DFT results

When the α-yttrium(10-10) surface (18.7 Å film) is calculated with r2SCAN+rVV10, the density of states within about 0.2 eV of the Fermi level is 1.772 states/eV per atom. When BaMg₂Sr (Cm) is calculated with GGA-PBE, the density of states within about 0.2 eV of the Fermi level is 0.889 states/eV per atom and the mean Fermi velocity is 3.713 10⁵ m/s. We ran rVV10 on Br₂PtSb₂Zr (Pm) and found that its density of states within about 0.2 eV of the Fermi level is 0.423 states/eV per atom. We ran LDA on the (010) surface of VW3 (Cmmm) (4.4 Å film) and found that its density of states within about 0.2 eV of the Fermi level is 1.245 states/eV per atom. We ran GGA-PBEsol on the GePd₂Si(010) surface (Pmc2₁) (12.3 Å film) and found that its density of states within about 0.2 eV of the Fermi level is 0.418 states/eV per atom. We ran GGA-PBEsol on the AuPt(11-20) surface (P-6m2) (8.3 Å film) (remark: doubtful) and found that its density of states within about 0.2 eV of the Fermi level is 0.820 states/eV per atom. We ran GGA-PBEsol on the Hf₅Zr(11-20) surface (P-6m2) (4.7 Å film) and found that its density of states within about 0.2 eV of the Fermi level is 1.187 states/eV per atom. When a (100)-oriented surface of vanadium dioxide(R) (11.3 Å film) is calculated with r²SCAN, the density of states within about 0.2 eV of the Fermi level is 0.340 states/eV per atom, the spin polarisation near the Fermi level is 100 % and the largest spin moment on one atom is 1.385 μB. When the (111) surface of Nb (Im-3m) (13.2 Å film) is calculated with GGA-PBEsol, the density of states within about 0.2 eV of the Fermi level is 1.263 states/eV per atom. When Ta2Nb2C3 (R3m) is calculated with GGA-PBE, the density of states within about 0.2 eV of the Fermi level is 0.328 states/eV per atom. We ran optB88-vdW on the V₂W₃(110) surface (C2/m) (12.3 Å film) and found that its density of states within about 0.2 eV of the Fermi level is 0.814 states/eV per atom. We ran SCAN on titanium monosilicide (TiSi) (Cmmm) and found that its density of states within about 0.2 eV of the Fermi level is 0.507 states/eV per atom and its mean Fermi velocity is 4.980 10⁵ m/s. We ran optB88-vdW on the C₂Ru(100) surface (Pmmn) (5.1 Å film) (remark: doubtful: the cells may differ in a second way, such as a distortion that only some of them made, so their differences needn't come from the stated change) and found that its density of states within about 0.2 eV of the Fermi level is 0.698 states/eV per atom. We ran LDA on the fcc titanium(111) surface (14.2 Å film) and found that its density of states within about 0.2 eV of the Fermi level is 1.896 states/eV per atom. We ran GGA-PBEsol on a (001)-oriented surface of platinum (Pt) (7.8 Å film) and found that its density of states within about 0.2 eV of the Fermi level is 1.744 states/eV per atom. When Al₂C₂Ca (P2/m) is calculated with r2SCAN+D3(BJ), the density of states within about 0.2 eV of the Fermi level is 0.262 states/eV per atom.